Computed values

PBEsol ΔSCF on r2SCAN+rVV10 geometries run on SiO2(101) (α-cristobalite, OSiMe3: 2.4 nm⁻², OH: 2.4 nm⁻²), C atom (in C2H4O; bonded to 3 H and C) of reacted MeCHO (turned into C3H7O (with CH3 from the slab, on Si)), coverage 0.61 per nm² (remark: not checked against measurements; one of several forms of this termination; other products may be lower) finished: core-level C 1s binding-energy shift (relative to C bonded to 3 H and C in gaseous MeCHO) = -1.57 eV